DFT results

compound & method & remark & refractive index at 1550 nm \\
\hline
arsenic-antimony-tellurium-selenium glass (25 at.% As, 25 at.% Sb, 25 at.% Te and 25 at.% Se) & r2SCAN with HSE06's shift & a learned potential made the glass & 4.086 \\
Ga–Ge–Si–S glass (20 at.% Ga, 14 at.% Ge, 16 at.% Si and 50 at.% S) & r2SCAN with HSE06's shift & a learned potential made the glass & 2.665 \\
germanium-tellurium-sulfur glass (25 at.% Ge, 25 at.% Te and 50 at.% S) & r2SCAN with HSE06's shift & a learned potential made the glass & 2.616 \\
amorphous Ge37Si5Se58 & r2SCAN with HSE06's shift & a learned potential made the glass & 2.889 \\